Computed values

crystal, space group, system, functional, remark, result
CoCu2In2, P3m1, at 16 GPa, r2SCAN, doubtful, spin polarisation near the Fermi level -44.15 %
GaAu3Sr2, Pmm2, -, r2SCAN, -, volume 25.2 Å³ per atom
GaAl3N3P, Cm, -3% biaxial strain in the (010) plane, r2SCAN, -, calculated smallest direct gap 0.969 eV
SrMgCu2Si2, P-3m1, on the lattice of SrMgPt2Si2, r2SCAN, -, resistivity from phonons at 300 K (in the basal plane) 18.00 μΩ cm; resistivity from phonons at 300 K (along c) 35.19 μΩ cm; electron-phonon coupling constant λ 0.424; electrons' mean free path at 300 K 7.883 nm